First-principles data

the elementary step cyclo[CH(SiI$_2$)CHCHCHCH]_ads → Cp_ads + SiI$_2$_ads at the silicon-terminated Mo$_5$Si$_3$(110) surface was studied in RPBE//rev-vdW-DF2, where its energy barrier for the surface reaction from the adsorbed initial state equals 0.89 eV.
cleavage of one Mo–(CH$_3$)$_3$CN bond in adsorbed Mo((CH$_3$)$_3$CN)2(N(CH$_3$)$_2$)2 to give Mo((CH$_3$)$_3$CN)(N(CH$_3$)$_2$)2* + (CH$_3$)$_3$CN* on the Mo(110) slab precovered by 5.7 CH$_3$ species per nm² (supercell area of 1.75 nm²) was studied in rev-vdW-DF2 (remark: this method missed its lab check on clean surfaces' barriers; getting through the layer probably has a higher barrier), where its energy barrier for the surface reaction from the adsorbed initial state equals 0.79 eV and its saddle-point energy with respect to the gaseous reactant equals -0.04 eV.